First-principles data

According to HISS, interstitial O near SiO2-covered polar faces of Al0.25Ga0.75N (5.7 Å into the amorphous SiO2 from interface 2, the N face, (000-1), of Al0.25Ga0.75N against SiO2, bonded to 1 O + 1 Si at charge +1, bonded to 1 Ga + 1 Si at charge -2) (remark: one site in one model; shallow levels aren't counted; includes a wider rearrangement of the stack; the defect moves or rebonds away from this site; its depth differs with its charge) has an equilibrium charge state with EF = E_VBM of Al0.25Ga0.75N of 1 e and a q(EF = E_CBM), Al0.25Ga0.75N of -2 e.